Simulation summary

According to PBEsol ΔSCF on r²SCAN+rVV10 geometries, a C atom (in C2H5; bonded to 2 H and C, and to 2 Ru of the surface) of the adsorbed product of the step ZnEt2 → ZnEt* + Et* on Ru(0001)-(2×2) with 0.25 ML of O in hcp sites (coverage 0.99 per nm²) (remark: not checked against measurements; the product may have lower forms) has a C 1s binding energy shift relative to C bonded to 3 H and C in gas-phase diethylzinc, after adding the work function of the adsorbate-free surface of -1.16 eV.
According to DD-RSH-CAM, a substitutional fluorine impurity at the oxygen site in Hf1 O4 Zr1 in P-1 (an ordered alloy, on the 2i site with 1 Hf + 2 Zr + 1 O neighbours at a mean 2.20 Å) has a nearest-neighbor F-Zr distance (charge state +1) of 2.17 Å, a Δr(F) from the lattice site, q = +1 of 0.07 Å, a nearest-neighbor F-Hf distance (charge state 0) of 2.16 Å and a Δr(F) from the lattice site, q = 0 of 0.05 Å.
According to RPBE, diffusion of the Al self-interstitial in bulk CsCl-type NiAl (remark: not checked against measurements; the defect's lowest form includes an antisite, and might come apart) has a migration energy barrier of 0.29 eV.
At the RPBE on rescaled rev-vdW-DF2 geometries level, P in place of one Ir atom 2.2 Å below the stepped Ir(211) surface (remark: the same calculation in rev-vdW-DF2 missed its lab check on pure metals; metastable, as the impurity lies over 1 eV lower away from the site) shows a substitution energy E_sub with PH3 gas minus 3/2 H2 as the P reservoir and solid Ir as the Ir reservoir of 0.77 eV and a ΔE_seg (this site minus the equivalent site at 4.6 Å depth) of -0.73 eV.
At the r²SCAN level, an H atom (neighbours Zn at 1.67 Å (which has 3 O), Zn at 1.74 Å (4 O); nearest O at 2.59 and 2.69 Å) at interstitial H (charge -1; as H on metal; nearest metals Zn at 1.7 Å, Zn at 1.7 Å, In at 2.8 Å, Ga at 3.0 Å and Zn at 3.4 Å) in a-In–Ga–Zn–O with cation ratio In:Ga:Zn = 1:1:4 (remark: such values missed their lab check, which had only other elements; a learned potential made the glass; usually not the lowest form at this charge) shows a quadrupolar coupling C_Q(²H) of 0.051 MHz and a quadrupolar asymmetry parameter η_Q of 0.41.
At the r²SCAN level, slip by 1/2[1-10] on (111) in AlAs in F-43m (in the glide set) shows a magnitude of the slip displacement vector of 4.016 Å.
At the GGA-PBEsol level, halite-type GaN with scandium replacing 50% of the host cations (stress-free, one quasi-random Ga24Sc24N48 cell) shows an a-axis lattice parameter of 4.358 Å.
According to r²SCAN, 4H-SiC (P63mc) with Sn on 2.08% of the C sites (1.0×10²¹ cm⁻³) (periodic array of neutral dopants, site beside 4 Si (hexagonal), at the undoped r2SCAN lattice, site symmetry 3m, no spin-orbit coupling) (remark: not checked against measurements; another form is close in energy, and other methods may prefer it; the valence band edge is ill-defined) has a ΔE on doping of the lowest split VBM level of -0.230 eV, a weight of the lowest split VBM level in the spectral function of 68 %, an energy shift upon doping of the second-lowest component of the split valence band maximum of 0.776 eV and a spectral weight of the second-lowest sublevel of the split valence band edge of 26 %.
According to r²SCAN, an In atom (bonded to 5 O; 3.90 Å from the defect) at an O vacancy holding two H (charge +2; as one H on metal and a hydroxyl; the missing O was bonded to 4 In; nearest metals In at 2.0 Å, In at 2.3 Å, In at 2.4 Å, In at 3.0 Å and In at 3.7 Å) in amorphous-phase In2O3 (remark: such values missed their lab check, which had only other elements; a learned potential made the glass; the sign means little, as η is near 1) has a ¹¹⁵In C_Q of -133 MHz and a quadrupolar asymmetry parameter η_Q of 0.96.
According to HSE06 on r²SCAN+rVV10 geometries, Zn-doped monoclinic Hf0.5Zr0.5O2 (P21/c) with Zn on 3.12% of cation sites and charge-compensating vacancies on 1.56% of O sites (stress-free, one quasi-random Zr16Hf15ZnO63 cell) (remark: not checked against measurements) has a calculated E_gap (counting any defect levels) of 5.36 eV.
At the DD-PBE0 on HSE06 geometries level, P on Si's site in HfSiO4 in I41/amd (charge -2, spin 1/2, about C1 symmetry, nucleus: P with 3 O at 1.66 to 1.80 Å and 1 Si at 2.44 Å, part of the defect and with the most spin) (remark: this charge is never the stable one; the isotropic part lacks core polarization) shows an isotropic hfcc a(³¹P) of 1891 MHz and a dipolar ³¹P hyperfine coupling T (A∥ = A_iso + 2T) of 189 MHz.
According to ωB97M-V/SMD//B3LYP-D4, the first intermediate in the aqueous oxidation of the Si-As bond of Si(OH)3-AsH2 (a cluster model of arsenic-doped silicon) by H2O2 (3 further explicit waters, etchant at 1 mol/L, multistep oxidation; at this point: adduct) has a Wiberg bond order (WBO) of the silicon–arsenic bond to the leaving group of 0.80, an intrinsic atomic orbital (IAO) charge on the Si center of 1.61 e and an intrinsic atomic orbital (IAO) charge of the departing arsenic of -0.18 e.
According to r²SCAN+rVV10, TaCl5 on TiN(111) with surface NH groups at full coverage in the next nitrogen lattice positions (coverage 1.08 per nm², intact) (remark: an idealized termination) has a shortest nonbonded Ta···H distance between adsorbate Ta and surface H of 3.21 Å and a largest change in Ta-Cl bond length on adsorption of 0.074 Å.
At the RPBE//r²SCAN+rVV10 level, the reaction Cl(g) → Cl(surface) on rearranged form of bare C54-TiSi2(001), after adsorbing 15.3 Cl per nm² (1.57 nm² cell) (remark: not checked against measurements; a rebuilt layer, which a real surface needn't reach) shows a mean differential reaction energy over the range from zero to this coverage of -2.90 eV.
At the r²SCAN level, an O atom (neighbours Zn at 1.95 Å (which has 4 O), Zn at 1.96 Å (4 O), In at 2.07 Å (4 O); 2.32 Å from the defect) at an O vacancy (charge +1; the missing O was bonded to 1 In, 1 Ga and 2 Zn; nearest metals Ga at 1.8 Å, Zn at 1.9 Å, In at 2.5 Å, Zn at 2.8 Å and Ga at 3.6 Å) in amorphous phase of InGaZnO4 (3 K/ps quench) (remark: not checked against measurements; a learned potential made the glass; it may ionize in a larger cell; this form is never the stable one in HSE06) shows a ¹⁷O isotropic hfcc of -78.0 MHz, a smallest-magnitude ¹⁷O A-tensor principal component of -64.0 MHz, a ¹⁷O hyperfine coupling A_yy (intermediate-magnitude principal value) of -65.0 MHz and a largest-magnitude principal component of the oxygen-17 hyperfine interaction of -105 MHz.
At the r²SCAN level, the 12 O atoms (those within 4 Å of the defect) at an O vacancy (charge 0; the missing O was bonded to 3 In; nearest metals In at 1.7 Å, In at 2.0 Å, In at 2.6 Å, Zn at 3.3 Å and In at 3.6 Å) in a-In–Ga–Zn–O with cation ratio In:Ga:Zn = 3:1:1 (remark: not checked against measurements; a learned potential made the glass) shows an average initial-state O 1s core-level binding energy shift relative to the same atoms in the defect-free structure of -0.06 eV.